## SrY$_{15}$Au$_{16}$(331) surface [Fm$\bar{3}$m, #225]
DFT (r2SCAN) results
surface energy: 1.1 J/m²

## Sr$_3$Al$_2$As$_4$(010) surface [C2/c, #15]
r2SCAN+rVV10 results
surface energy: 0.8 J/m²

## Ca$_3$Al$_3$SbSi$_2$O$_{14}$(01$\bar{1}$1) surface [P321, #150]
DFT (r2SCAN) results
remark: may be polar
surface energy: 1.5 J/m²

## Ag$_2$SnTeS$_2$(010) surface [Imm2, #44]
r2SCAN+rVV10 results
surface energy: 0.4 J/m²

## ZrOsGe(20$\bar{2}$1) surface [P$\bar{6}$2m, #189]
DFT (r2SCAN) results
surface energy: 2.0 J/m²

## GdNi$_2$Zn$_3$(11$\bar{2}$1) surface [P6/mmm, #191]
DFT (r2SCAN) results
surface energy: 1.5 J/m²

## cubic Laves phase GdNi$_2$(210) surface
DFT (r2SCAN) results
surface energy: 1.6 J/m²

## Ba2Ca2Al15 [R-3m], (01-12) surface
DFT (r2SCAN) results
surface energy: 0.6 J/m²

## LiNd$_2$RuO$_6$(011) surface [P2$_1$/c, #14]
DFT (r2SCAN) results
surface energy: 1.1 J/m²

## Cu$_2$MoO$_4$(110) surface [Fddd, #70]
DFT (r2SCAN) results
surface energy: 0.3 J/m²

## Li3Ga2 [R-3m], (01-12) surface
DFT (r2SCAN) results
surface energy: 0.8 J/m²

## RhCd$_{12}$As$_{23}$(100) surface [P1, #1]
r2SCAN+rVV10 results
remark: may be polar
surface energy: 0.7 J/m²

## AgZn2InS4 [I-42m], (101) surface
DFT (LDA) results
surface energy: 0.6 J/m²

## BaPd$_2$As$_2$(114) surface [I4/mmm, #139]
DFT (r2SCAN) results
surface energy: 0.7 J/m²

## TiCu$_2$P(001) surface [I4$_1$/amd, #141]
DFT (r2SCAN) results
surface energy: 1.4 J/m²

## Mn5Fe [P-3m1], (01-12) surface
DFT (r2SCAN) results
surface energy: 2.0 J/m²

## Fe3Co2 [I4/mmm], (105) surface
DFT (r2SCAN) results
surface energy: 2.7 J/m²

## MgHg2 [I4/mmm], (110) surface
DFT (PBEsol) results
surface energy: 0.4 J/m²

## InBi$_2$Te(001) surface [P4/mmm, #123]
r2SCAN+rVV10 results
surface energy: 0.4 J/m²

## MgSnO3 [Cmcm], (001) surface
DFT (r2SCAN) results
surface energy: 1.1 J/m²

## Ag8InGa7O16 [P1], (111) surface
DFT (r2SCAN) results
remark: may be polar
surface energy: 0.9 J/m²

## CsCl-type VMn(210) surface
DFT (r2SCAN) results
surface energy: 2.4 J/m²

## YSc$_5$Pd$_6$(216) surface [P4/mmm, #123]
DFT (r2SCAN) results
surface energy: 1.4 J/m²

## La$_3$SiBr$_3$(210) surface [I4$_1$32, #214]
DFT (r2SCAN) results
surface energy: 0.5 J/m²